magnesium monoxide (#225), (110) facet, 22.3 Å thick layer; r2SCAN meta-GGA; electron affinity χ: 2.07 eV; vs measured: MgO (Fm-3m): electron affinity = 0.85 eV